rev-vdW-DF2 run on monoclinic Sn4SSe2Te [Pm] finished: energy of formation = -0.4 eV/atom
LDA run on orthorhombic yttrium orthoniobate (YNbO4) [Cmmm] finished: energy of formation = -3.4 eV/atom
PBEsol run on rhombohedral HgGaSn2O6 [R3] finished: energy of formation = -1.4 eV/atom
r2SCAN+rVV10 run on tetragonal SiGe [I-4m2] (remark: doubtful: it includes the strain energy of another functional's geometry) finished: energy of formation = 0.4 eV/atom